silanol-terminated SiO₂ (α-cristobalite, (101) face) with 4.9 single ≡Si–OH sites per nm², surface O atom (bonded to Si, and to Si of the adsorbate; 0.4 Å below the adsorbate-free surface's top heavy atom) beside the adsorbed product of the step O-Si(nPr)(OMe)2* + H2O → O-Si(nPr)(OH)(OMe)* + MeOH (earlier: Si(nPr)(OMe)3 binds at O-H and loses OMe as MeOH), adsorbate coverage of 0.61 per nm² by PBEsol ΔSCF on r²SCAN+rVV10 geometries (remark: its lab check passed, but had no case like this; the product may have lower forms) -> core-level O 1s binding energy (from the vacuum level of the adsorbate-free surface, calibrated to one measured line) 537.75 eV, core-level O 1s binding-energy shift (relative to the substrate's own line) -0.19 eV